DFT results

ScAg₂Sn (Pmmn, No. 59) | r²SCAN | absorption of a small sphere in water (400 to 700 nm): 19 μm²/μm³ | absorption of a small sphere in water (700 to 1350 nm): 4.7 μm²/μm³
MgAgAu₂Zn (P2₁/m, No. 11) | r²SCAN | unscreened plasma energy of free electrons: 6.67 eV | least unscreened plasma energy over polarisations: 5.86 eV | plasmonic quality −ε1/ε2 at 633 nm: 1.4 | sunlight absorbed by an opaque piece: 20 % | daylight through a 10 nm film: 29 % | width of hyperbolic range: 0.00 eV
MgAu₇Ga₂Bi₂ (C2/m, No. 12) | r²SCAN | quadrupole coupling size (Ga): 28.2 MHz | highest NQR line (Ga): 14.2 MHz | field gradient Vzz (Bi): -15.7 ×10²¹ V/m² | field gradient's asymmetry (Bi): 0.96 | quadrupole coupling size (Bi): 161 MHz | highest NQR line (Bi): 24.6 MHz
RbAuCl₄ (C2/c, No. 15) | r²SCAN+rVV10 | elastic constant (C44): 11.5 GPa | elastic constant (C55): 5.5 GPa | elastic constant (C66): 4.7 GPa | elastic constant (C15): 1.6 GPa | elastic constant (C25): 1.1 GPa | elastic constant (C35): -1.3 GPa